Calculations on Ag2 Ca1 Sb2 Sr3 [P-4m2, no. 115] with MACE-MPA-0 (machine-learned potential) yield a volume of 31 Å³/atom.

Calculations on ordered Mg0.5Zn0.5S [P3m1, no. 156] (1:1 superlattice) with HISS yield a volume of 21 Å³/atom.